DFT results

PET-OMat-S (machine-learned potential) gives ZnIn2Te2Se2 (Fmm2, No. 42) a G_VRH of 15.34 GPa, a polycrystalline Young's modulus (Hill) of 38.70 GPa, a Γ-point frequency of the computational cell's topmost phonon branch of 186.7 cm^-1, an excess enthalpy over a mechanical mixture of I-42m ZnIn2Se4 and I-42m ZnIn2Te4 of 8.334 meV/atom, a ν (Hill average) of 0.261 and an aggregate compressional wave velocity V_P of 3.008 km/s. MACE-MPA-0 (machine-learned potential) gives ScBiAl2O6 (R3, No. 146) a G_VRH of 86.04 GPa, a polycrystalline Young's modulus (Hill) of 216.3 GPa, an elastic stiffness coefficient c11 of 320.6 GPa, an elastic stiffness coefficient c12 of 135.0 GPa, an elastic stiffness coefficient c13 of 66.19 GPa and an elastic stiffness coefficient c33 of 211.4 GPa. SevenNet-0 (machine-learned potential) gives AlW2Mo3 (Pm, No. 6) a G_VRH of 20.75 GPa, a polycrystalline Young's modulus (Hill) of 60.55 GPa, a Γ-point frequency of the computational cell's topmost phonon branch of 282.5 cm^-1, an excess enthalpy over a mechanical mixture of P2/m WMo and P2/m AlMo of 10.78 meV/atom, a ν (Hill average) of 0.459 and an aggregate compressional wave velocity V_P of 4.814 km/s. PBEsol gives ordered LiCl0.75Br0.25 (C2/m, No. 12) a G_VRH of 22.04 GPa, a polycrystalline Young's modulus (Hill) of 54.15 GPa, a ν (Hill average) of 0.228, an aggregate compressional wave velocity V_P of 4.913 km/s and a polycrystalline shear wave velocity of 2.915 km/s.